First-principles data

HfNbMo (Imma) / SevenNet-0 (machine-learned potential) / V/N: 19.3 Å3/atom
Sr3CaSe8 (P2) / r2SCAN / V/N: 28.5 Å3/atom
RuIn2 (P4/mmm) / PBEsol / V/N: 20.7 Å3/atom
KNa2Sc3Se6 (Cm) / r2SCAN / V/N: 24.5 Å3/atom